With HSE06 hybrid DFT, we obtain for the Zn(Si)-Zn(Si) associate in diamond cubic Si (space group Fd-3m) (charge -1, spin 1/2, about C2h symmetry, nucleus: Si with 1 Zn at 2.33 Å and 3 Si at 2.33 to 2.36 Å, 4.02 Å from the atom with the most spin, mean of 2 alike) (remark: probably depends on the cell's size; rough, as it's sensitive to the k-mesh; the isotropic part lacks core polarization) a principal ²⁹Si hyperfine value (smallest in size) of 7.53 MHz, a principal ²⁹Si hyperfine value (middle in size) of 9.30 MHz and a principal ²⁹Si hyperfine value (largest in size) of 10.5 MHz.